Simulation summary

compound & case & functional & remark & quadrupole coupling C_Q of ¹¹⁵In [MHz] \\
\hline
am-InGaZnO4 & In atom (bonded to 5 O at 2.10 to 2.20 Å), defect-free, melt-quenched sample 1 & r2SCAN with semicore states & such values missed their lab check, which had only other elements; a learned potential made the glass; the sign means little, as η is near 1 & -175 \\